With PBE0-D3(BJ)/SMD//B3LYP-D4, we obtain for aqueous Nb-O scission with F⁻ as the etching species (NbO(OH)2-ONbO(OH)2 cluster for Nb2O5) (1 M etchant, 3 more waters treated explicitly, bond from the metal to the incoming group forms first) (remark: this method missed its lab check; rough, as its top isn't a saddle; the metal has fewer neighbors than in many solids, so may react far more easily than its film; the metal may hold too few waters; ωB97M-V's barriers on metals are below measured ones; forms with a further bridge, which can be much lower, were left out) a ΔG‡ at 25 °C (maximum rise in G from the reactants or any prior minimum) of 36.2 kJ/mol and a common logarithm of the transition-state theory (TST) rate per bond per second in 1 molar etchant at 25 °C of 6.5.
Calculations on gas-phase ligand exchange between Co(CH2CHCH2)(CO)3 and SiCl4 to form CoCl(CO)3 and SiCl3CH2CHCH2 with r2SCAN-D4//ωB97X-D3(BJ) (ωB97X-V for some structures) (remark: not checked against measurements) yield a H(TS) − ΣH(isolated starting reactants) at 298 K for step 2 of 2 on the singlet path of 206.7 kJ/mol.
With PBEsol on r2SCAN geometries, we obtain for the Mn_Nb defect in cubic C1 Nb1 in Fm-3m (remark: not checked against measurements; the ideal crystal is unstable in this method) a Mn impurity formation energy, referenced to bulk Mn and bulk Nb of 2.58 eV.
With HSE06 hybrid DFT, we obtain for Ge_Si–H_i in β-Si3N4 (spin magnetic moments of 1 and 0 μB in charge states -2 and -3, respectively, metastable in charge state -2) (remark: it has rearranged away from the named sites; one charge is never the lowest (negative U); the pair isn't bound at some charges) an offset ΔQ of the potential energy curve minima for charge states -2 and -3 of 3.52 amu^½ Å and a maximum ionic displacement between the -2 and -3 charge states of 0.54 Å.
Calculations on an O atom (bonded to 1 Ga and 2 Zn; 3.69 Å from the defect) at interstitial H (charge -1; as a hydroxyl; nearest metals Zn at 2.4 Å, Zn at 2.5 Å, Zn at 2.5 Å, Zn at 2.6 Å and Ga at 2.8 Å) in Ga-Zn-O in the amorphous phase (Ga:Zn at. ratio 1:5) with r2SCAN meta-GGA (remark: such values missed their lab check; a learned potential made the glass; metals trap two of the electrons, and in HSE06 such forms are almost never as stable as charge +1; includes a lasting rearrangement of the glass) yield a NQCC C_Q for ¹⁷O of 4.95 MHz and a quadrupolar asymmetry parameter η_Q of 0.29.
With HSE06 on r2SCAN geometries, we obtain for an O atom (bonded to 1 In, 1 Ga and 1 Zn; 3.74 Å from the defect) at an O vacancy (charge 0; the missing O was bonded to 1 In and 2 Ga; nearest metals Ga at 1.3 Å, In at 1.9 Å, Ga at 2.0 Å, Zn at 3.3 Å and Ga at 3.4 Å) in amorphous In-Ga-Zn oxide (In:Ga:Zn = 1:4:1) (remark: such values missed their lab check; a learned potential made the glass) a NQCC C_Q for ¹⁷O of 5.62 MHz.
Calculations on the ligand transfer F* + PCl3 → Cl* + PFCl2, which hands Cl to a top Zn atom (originally bonded to 4 F and 1 O) on fluorinated wurtzite ZnO(10-10), with 11.9 F per nm² (1.34 nm² cell) with transition-state theory on ωB97M-V//r2SCAN+rVV10 (remark: r2SCAN+rVV10 missed its lab check on barriers; a higher saddle may lie on the way; the barrier may be largely the molecule's release from another site; the surface is metastable, as it has a lower form) yield a log10(rate/s⁻¹) per free site, from the gas at 1 Torr and 150 °C of -1.2, a log10(rate/s⁻¹) per free site, from the gas at 1 Torr and 250 °C of -0.9, a log10(rate/s⁻¹) per free site, from the gas at 1 Torr and 350 °C of -0.6, a log10 k (k in s⁻¹) at 150 °C, starting from the adsorbed state of 4.4, a log10 k (k in s⁻¹) at 250 °C, starting from the adsorbed state of 5.8 and a log10 k (k in s⁻¹) at 350 °C, starting from the adsorbed state of 6.8.
With LAK on r2SCAN geometries, we obtain for an O atom (bonded to 1 Ga and 2 Zn; 3.89 Å from the defect) at an O vacancy holding two H (charge +2; as one H on metal and a hydroxyl; the missing O was bonded to 1 Ga and 3 Zn; nearest metals Ga at 1.7 Å, Zn at 2.1 Å, Zn at 2.3 Å, Zn at 2.9 Å and Ga at 3.4 Å) in amorphous Ga-Zn oxide (Ga:Zn = 1:2) (remark: such values missed their lab check; a learned potential made the glass) a NQCC C_Q for ¹⁷O of 3.87 MHz.
With DFT (PBEsol), we obtain for a rutile TiO2/SnO2 (100) superlattice (m = 7, n = 1 alternating cation planes, zero-stress cell, space group P2, axes taken from the ideal rutile cell, one domain, 0 K, fixed strain) (remark: the same calculation in r2SCAN+rVV10 missed its lab check; the rutile cell can't hold a distortion that may lower it; functionals disagree on whether it's polar; the cell is polar, so this may be a frozen ferroelectric's response; undoped rutile TiO2 comes out much too soft) an average static permittivity ⟨ε_s⟩ of 202, a static k value (out of plane) of 74.3, a static ε_r (E ∥ a) of 74.3, a static permittivity ε_b of 145 and a static permittivity ε_c of 387.
With r2SCAN ΔSCF on r2SCAN+rVV10 geometries, we obtain for a surface Si atom (bonded to Si and 2 Ge, and to As of the adsorbate; 0.4 Å below the adsorbate-free surface's top heavy atom) beside reacted AsH3 (split into AsH2 (on Si) and H (on Si)) on bare Si0.5Ge0.5(100), with buckled dimers (p(2×2)) (coverage 0.82 per nm²) (remark: its lab check passed, but had no case like this; one random arrangement of the alloy; other products may be lower) a Si 2p3/2 binding energy (referenced to the vacuum level of the adsorbate-free surface, calibrated to one measured line) of 104.09 eV, a Si 2p3/2 binding energy shift relative to the substrate peak of -0.12 eV, an initial-state contribution to the Si 2p3/2 core-level shift relative to the substrate peak of -0.16 eV and a final-state relaxation term in BE(Si 2p3/2) − BE(substrate Si 2p3/2) of 0.04 eV.
With r2SCAN+rVV10, we obtain for the Sn_3 cluster on a 1T-PtSe2 monolayer (most stable 3D or vertical isomer) a minimum Sn–Sn distance within the cluster of 2.76 Å, a shortest adsorbate–Se(surface) distance of 2.88 Å, an overall charge state of the cluster from Bader charge analysis of 0.61 e, a Hirshfeld net spin population N↑ − N↓ of the cluster of 0.0 μB and an E_adh (vs. isolated cluster at its as-adsorbed geometry, positive if bound) of 1.59 eV.
Calculations on a 2-atom Pt cluster on bare rutile TiO2(110) (lowest flat-lying form) with r2SCAN+rVV10 (remark: depends on the slab's thickness) yield a minimum Pt–Pt distance within the cluster of 2.52 Å, a shortest adsorbate–O(surface) distance of 2.20 Å, an overall charge state of the cluster from Bader charge analysis of 0.16 e, a Hirshfeld net spin population N↑ − N↓ of the cluster of 1.6 μB and an E_adh (vs. isolated cluster at its as-adsorbed geometry, positive if bound) of 3.59 eV.
With HSE06 on r2SCAN geometries, we obtain for an O atom (bonded to 2 In and 1 Zn; to 3 In and 1 Zn without the defect; 2.56 Å from the defect) at interstitial H (charge +1; as a hydroxyl; nearest metals Zn at 2.6 Å, In at 2.7 Å, In at 3.0 Å, In at 3.0 Å and In at 3.0 Å) in amorphous indium gallium zinc oxide with an atomic ratio of In:Ga:Zn = 2:1:1 (remark: such values missed their lab check; a learned potential made the glass; includes a lasting rearrangement of the glass) a NQCC C_Q for ¹⁷O of -3.82 MHz.
Calculations on a C atom (bonded to 3 H and C; C-C 1.55 Å) of intact adsorbed ZnEt2 on partially F-terminated AlN(0001) (three F to every four top Al atoms) (adsorbate coverage of 1.00 per nm²) with HSE06 ΔSCF on r2SCAN+rVV10 geometries (remark: its lab check passed, but had no case like this; the slab has an unscreened polarization field; the slab's own field lowers the top's lines by roughly 0.55 eV against the substrate's; at best metastable, as a reacted form is lower; a bond of the surface opens) yield a C 1s binding energy (referenced to the vacuum level of the adsorbate-free surface, calibrated to one measured line) of 291.50 eV.
With DD-PBE0 + transition-state theory with r2SCAN prefactors, we obtain for H interstitial in amorphous In-Ga-Zn-O (In:Ga:Zn = 2:3:1) (structure 8, 174 atoms per cell) (remark: a learned potential made the glass; the activation energy is too high, to judge by measurements) a lg(D / cm² s⁻¹) at 100 °C, Fermi level at E_C, with trapping at charge -1 of -19.0.
Calculations on the F interstitial at the coincidence interface between tetragonal MoSi2(110) and N-terminated TaN(0001) (WC structure) (areal solute density 1/0.71 nm⁻², commensurate 4:9 surface cells, θ = 0.1°, ε(TaN) = 2.8%, 2.5%) with r2SCAN meta-GGA (remark: this method missed its lab check; an idealized interface, with no sites tried inside the TaN; the fracture surfaces are metastable; the host has moments that may be an artifact) yield a Rice-Wang ΔW_sep per solute, solute retained on the cleaved MoSi2 surface (< 0 embrittling) of -2.28 eV and an areal change in work of separation caused by the solute (negative if embrittling), solute on the MoSi2 fracture surface of -0.52 J/m².
With PBEsol on HSE06 geometries, we obtain for Os on C's site in C in Fd-3m (charge +1, spin 1/2, about D2d symmetry, nucleus: Os with 12 C at 1.83 to 2.59 Å, part of the defect and with the most spin) (remark: not a gapped ground state in this method) a net unpaired spin inside the atomic Voronoi polyhedron of 0.460 electrons.
Calculations on F_O–Si_Zr in monoclinic ZrO2 in P21/c (charge 0, spin 1/2, on the O site with 4 Zr at a mean 2.21 Å, about C1 symmetry, nucleus: F with 3 Zr at 2.21 to 2.33 Å and 1 O at 2.48 Å, part of the defect, 2.76 Å from the atom with the most spin) with HSE06 hybrid DFT (remark: this charge is never the stable one; in a test radical the isotropic part was over 25% off the all-electron value) yield an isotropic ¹⁹F hyperfine coupling constant of 282 MHz and an anisotropic ¹⁹F hyperfine constant b (A∥ = a + 2b) of 31.7 MHz.
Calculations on polar orthorhombic (Pca21) HfO2 with Ca on 3.12% of the cation sites and Nb on 6.25% of the cation sites (zero stress, single Hf29Nb2CaO64 SQS, homogeneous polarization switching via Pbcm, O ions crossing the cation planes) with DFT-LDA (remark: the same calculation in r2SCAN+rVV10 missed its lab check; real films switch at far lower fields) yield an ideal coercive field from the steepest point of the switching energy profile, forward of 18.9 MV/cm and an intrinsic coercive field from the maximum slope of the switching path, backward of 19.5 MV/cm.
Calculations on the band of the antisymmetric deformation of CH3 bonded to Si (mixed with the antisymmetric deformation of CH3 bonded to Ru and Si; 2 modes per cell) at the reacting site after the step SiHMe3 → SiMe3* + H* on pristine Ru(0001) slab (1.0 nm² per periodic cell) with r2SCAN+rVV10 (remark: the product may have lower forms) yield a contrib. of named motion to band of 76 %.
Calculations on the ligand transfer O* + BF3 → O-BF2* + F*, which hands F to a top Si atom (originally bonded to 4 O) on a-SiO2 with free OH at 1.4 per nm² (1.45 nm² slab cell) with RPBE//r2SCAN+rVV10 (remark: not checked against measurements; one patch of a glass that a learned potential made; the site is in a strained three-membered ring; the surface is metastable, as it has a lower form) yield an initial-state adsorption energy E_ads (negative values indicate binding) of 0.19 eV and a product energy with respect to the separated reactants of -1.06 eV.
Calculations on the band of the symmetric Si-H stretch of SiH3 bonded to Si (one mode per cell) at the reacting site after the step Si2H6(g) → SiH3* + SiH3* (at the two atoms of one dimer (bare Si and bare Ge)) on Si(001)-2×1 with adsorbed H on all spectator sites (2.4 nm² per periodic cell) with r2SCAN+rVV10 (remark: not checked against measurements; the product may have lower forms) yield a per-cell infrared absorption intensity for light polarized normal to the surface of 15 km/mol.
With HSE06 hybrid DFT, we obtain for F on O's site next to P on Si's site in Si2N2O in Cmc21 (charge +1, spin 1/2, about C1 symmetry, nucleus: Si with 1 O at 1.61 Å and 3 N at 1.71 to 1.76 Å, 3.07 Å from the atom with the most spin) a net unpaired spin inside the atomic Voronoi polyhedron of 0.008 electrons, a N_s↑ − N_s↓ in the atom's PAW sphere of 0.001 electrons, a p-orbital spin population in the atom's PAW sphere of 0.002 electrons and a d-orbital spin population in the atom's PAW sphere of 0.002 electrons.
With HISS, we obtain for As_N–B_Ga in wurtzite GaN (spin magnetic moments of 0 and 1 μB in charge states +2 and +1, respectively) (remark: one vibration describes it poorly; such barriers missed their lab check, and real ones can be far lower) a classical hole capture barrier at charge +1 from the configuration coordinate diagram of 0.02 eV.